formula & space group & method & remark & E$_{form}$ [eV/atom] \\
\hline
orthorhombic Co$_{3}$SrO$_{4}$ & Cmmm & r2SCAN & - & -1.4 \\
tetragonal NbW$_{5}$ & P4/mmm & RPA@r2SCAN & - & 0.0 \\
Mg4PdCu3 & P4/mmm & LDA & doubtful: it includes the strain energy of another functional's geometry & -0.2 \\
Ti2NbWC3 & Cm & TM & doubtful: it includes the strain energy of another functional's geometry & -0.7 \\
SrMgNiPdSi2 & P2/m & MS-PBEl & doubtful: it includes the strain energy of another functional's geometry & -0.5 \\
monoclinic CdLi$_{2}$GeSe$_{3}$Te & Cm & LDA & doubtful: it includes the strain energy of another functional's geometry & -0.6 \\
monoclinic Ca$_{2}$GeS$_{4}$ & P2$_{1}$/m & MACE-MPA-0 (machine-learned potential) & - & -1.3 \\
trigonal BiZr$_{6}$Ti & P-3 & r2SCAN & - & -0.1 \\
trigonal TiLiNaF$_{6}$ & P312 & RPA@r2SCAN & - & -3.3 \\
rhombohedral Ti$_{5}$Se$_{6}$ & R-3m & vdW-DF2 & - & -0.9 \\
trigonal W$_{2}$ZrS$_{8}$ & P-3m1 & HSE06+D3(BJ) & doubtful: it includes the strain energy of another functional's geometry & -0.5 \\
monoclinic Sn$_{2}$Ba$_{4}$As$_{5}$ & P2/m & HSE06 & doubtful: it includes the strain energy of another functional's geometry & -0.8 \\
CuHg2GaS4 & Ama2 & LDA & doubtful: it includes the strain energy of another functional's geometry & -0.5 \\
In2Al3PAs4 & Imm2 & MACE-MPA-0 (machine-learned potential) & - & -0.4 \\
hexagonal InTi$_{4}$P$_{3}$ & P6$_{3}$/mmc & SCAN & doubtful: it includes the strain energy of another functional's geometry & -1.0 \\
tetragonal Fe$_{2}$LaBaO$_{6}$ & P4/mmm & PBEsol & - & -2.3 \\
trigonal Al$_{2}$Li$_{3}$PdZr$_{2}$ & P3m1 & r2SCAN+rVV10 & - & -0.1 \\
Fe6Cu3PdIr2 & P4/mmm & HSE06 & doubtful: it includes the strain energy of another functional's geometry & 0.0 \\
rhombohedral CoMo & R-3m & PBEsol & not the ground state & 0.3 \\
BaSeBr & Immm & r2SCAN & - & -2.1 \\
monoclinic Ta$_{2}$MgO$_{6}$ & C2/m & PBEsol & - & -2.9 \\
tetragonal PdPt$_{2}$Si$_{2}$ & P4/mbm & PBEsol & - & -0.6 \\
OsIn3 & P42/mnm & N12 & doubtful: it includes the strain energy of another functional's geometry & 0.0 \\
rhombohedral Ru$_{2}$Te$_{3}$ & R-3 & HSE06 & doubtful: it includes the strain energy of another functional's geometry & -0.3 \\
orthorhombic Na$_{3}$ClI$_{2}$ & Imm2 & LDA & doubtful: it includes the strain energy of another functional's geometry & -1.5 \\
tetragonal TiLa$_{2}$N$_{2}$S$_{2}$ & I4/mmm & PBEsol & - & -2.0 \\
tetragonal InNi$_{2}$Co & P4/mmm & RPA@PBEsol & doubtful: it includes the strain energy of another functional's geometry & 0.0 \\
hexagonal Ag$_{3}$Pd & P6$_{3}$/mmc & SevenNet-l3i5 (machine-learned potential) & - & -0.1 \\
hexagonal SrNaSb & P6$_{3}$/mmc & AM05 & - & -0.7 \\
V5WFe4 & P4/mmm & r2SCAN & doubtful & 0.0 \\
orthorhombic GaRhSc & Pnma & PBEsol & - & -0.9 \\
VNi2Si3 & Ibam & r2SCAN & - & -0.3 \\